At the B3LYP-D4/C-PCM level, HF-induced Si–O scission in the Si(SiH3)3-OH cluster model of silicon under aqueous conditions (associative pathway, 3 additional explicit waters, etchant concentration 1 mol/L) (remark: this method missed its lab check) shows an increase in Gibbs energy at 25 °C across the pair of points setting the barrier in ωB97M-V of 76.2 kJ mol⁻¹.